- TiTa2Ge2Si4 (C222): HSE06 calculated bandgap 0.0 eV
- Cu2CdSiSTe2Se (Cm), +2.4% shear strain between [100] and [010]: HSE06 min. optical phonon freq. at Γ (imag. as negative) 45.42 cm^-1
- intermetallic PtIr2Cu (P4/mmm): r²SCAN basal-plane ρe-ph at 300 K 8.177 uOhm cm, e-ph resistivity at 300 K (I ∥ c) 10.30 uOhm cm, electron-phonon coupling strength λ 0.356, electron mean free path at 300 K 7.374 nm
- intermetallic Cu5ZnAl2 (Cmmm), at the lattice parameters of Ni5ZnAl2: HSE06 N(E) within ~0.2 eV of EF 0.181 states/eV per atom
- Y2H2SOSe2 (Pm): r²SCAN mean electronic dielectric constant ε∞ 5.452, polarization-averaged long-wavelength refractive index 2.335
- Yb3LuCo8 (P-4m2): PBEsol+SOC (remark: 4f moments left out) N(E) within ~0.4 eV of EF 1.225 states/eV per atom, maximum spin magnetic moment on a single atom 1.283 μB, magnitude of the largest atomic orbital magnetic moment 0.104 μB, formation energy referenced to the Fd-3m phases of YbCo2 and LuCo2 -10.39 meV atom⁻¹
- AgCuHgGeTe4 (I-4): PBEsol calculated bandgap 0.0 eV
- ZnAlSbTe (R3m): PET-OMAD-S+D3(BJ) (machine-learned potential) G_VRH 26.48 GPa, E_Hill 68.30 GPa, elastic constant C11 94.55 GPa, elastic constant C12 36.53 GPa, elastic constant C13 30.49 GPa, elastic constant C33 103.4 GPa
- Ti3Cu2 (I4/mmm), at 8 GPa: optPBE-vdW N(E) within ~0.2 eV of EF 1.024 states/eV per atom
- intermetallic HfAg2 (P4/nmm): PBEsol calculated bandgap 0.0 eV
- intermetallic TaRh (Cmcm): PBEsol density ρ 14.96 g/cm³, mean nearest-neighbour (NN) spacing 2.578 Å, cell parameter a 2.857 Å, b lattice parameter 9.928 Å, unit cell dimension c 4.443 Å, smallest separation between any rhodium atom and another atom 2.578 Å
- Cd2Zn3S2Te3 (R3m), (0001) in-plane biaxial strain of +0.8%: N12 volume per atom 27 Å3/atom
- In3Ga2As4Sb (R3m): PET-OMAD-S (machine-learned potential) elastic constant C44 0.80 GPa, VRH Poisson's ratio 0.420, hardness (Vickers, empirical estimate) 1.327 GPa, vL (polycrystal) 3.389 km s⁻¹, aggregate shear-wave velocity VS 1.261 km s⁻¹, Debye temperature from elastic constants 141.7 K
- zirconium titanium nitride (ZrTi3N2) (Imma), external pressure of 4 GPa: PBEsol volume per atom 13 Å3/atom
- intermetallic Hf2Al (I4/mcm): r²SCAN (remark: without LO-TO splitting) top zone-centre optical mode 416 cm^-1
- C54 TiGe2, (001) in-plane biaxial strain of -1%: r²SCAN (remark: without LO-TO splitting) top zone-centre optical mode 313 cm^-1
- Ga2Al4P3As3 (P3m1): HSE06 calculated minimum direct energy gap 2.200 eV
- cobalt ruthenium silicide (Co2RuSi2) (I4/mmm), (001) in-plane biaxial strain of +1%: optB88-vdW calculated bandgap 0.0 eV
- strontium nickel copper arsenide (Sr2NiCuAs2) (P-6m2), at the lattice parameters of Sr2NiCuP2: LDA N(E) within ~0.2 eV of EF 0.368 states/eV per atom
- NaAgCdSiTe4 (I-4), at the lattice parameters of NaAgZnSiTe4: HISS calculated bandgap 2.6 eV
- intermetallic AgCu8 (I4/mmm), (001) in-plane biaxial strain of +2.4%: BEEF-vdW (remark: doubtful) strain energy 3.977 meV atom⁻¹
- YScZnAg (F-43m): LDA E_form -0.3 eV per atom
- Ti2Ni (I4/mcm): SCAN+rVV10 N(E) within ~0.2 eV of EF 1.370 states/eV per atom
- mercury zinc selenide (Hg3ZnSe4) (R3m): PBEsol (remark: without LO-TO splitting) top zone-centre optical mode 213 cm^-1